Computed values

KGe<sub>6</sub> (#63) by PET-OMat-S (machine-learned potential) → frequency of the lowest Γ-point optical mode (negative values denote imaginary frequencies) 34.83 cm^-1
CaCo5 (P6/mmm) by DFT-PBEsol (remark: without LO-TO splitting) → maximum zone-center phonon frequency (no LO-TO splitting) 289 cm^-1
CTe<sub>2</sub> (#60), P = 1.5 GPa by PET-OMat-S+D3(BJ) (machine-learned potential) → frequency of the lowest Γ-point optical mode (negative values denote imaginary frequencies) 23.62 cm^-1
Y<sub>2</sub>Pt<sub>10</sub>Cd<sub>3</sub>Ga (#38) by DFT-r2SCAN → average DOS within approximately ±0.4 eV of the Fermi level 0.439 states/eV per atom
LuAgMo<sub>2</sub>O<sub>8</sub> (#164), P = 5 GPa by r²SCAN+SOC → volume per atom 15.2 Å³/atom
Ca3PbH2 (Cmcm) by WC (remark: doubtful: the gap is so narrow that the bands may be crossed or inverted) → calculated E<sub>g</sub> (direct) 0.080 eV
Rb<sub>3</sub>SbF<sub>6</sub> (#146), +2% biaxial strain parallel to (0001), zero out-of-plane strain by PBEsol+D3(BJ) (remark: doubtful) → conduction-band effective mass 2.01 mₑ
TaNbS (#99) by MACE-MPA-0 (machine-learned potential) (remark: doubtful: it includes the strain energy of another functional's geometry) → ΔH<sub>f</sub> -0.62 eV per atom
MgTi3Ni4 (R-3m) by DFT-PBEsol → average DOS within approximately ±0.2 eV of the Fermi level 0.962 states/eV per atom, polycrystalline shear modulus in the Voigt-Reuss-Hill approximation 54.46 GPa, Young's modulus (Voigt–Reuss–Hill average) 145.5 GPa, elastic modulus C<sub>11</sub> 233.6 GPa, elastic modulus C<sub>12</sub> 123.6 GPa, elastic modulus C<sub>13</sub> 102.4 GPa
Co<sub>3</sub>Ni<sub>2</sub> (#123), (110)-plane biaxial strain: +1.5% by DFT-HSE06 → average DOS within approximately ±0.2 eV of the Fermi level 0.412 states/eV per atom, spin polarisation of the electronic states near the Fermi level -50.68 %, largest atomic spin magnetic moment 2.132 μ_B
FeCo<sub>3</sub> (#194) by AM05 → average DOS within approximately ±0.2 eV of the Fermi level 1.198 states/eV per atom, spin polarisation of the electronic states near the Fermi level -71.69 %, largest atomic spin magnetic moment 2.538 μ_B
Mn<sub>4</sub>FeRu<sub>3</sub>Ni<sub>4</sub>Ga<sub>4</sub> (#215), under uniaxial strain of -0.75% in the [111] direction by DFT-HSE06 → calculated band-gap energy 0.00 eV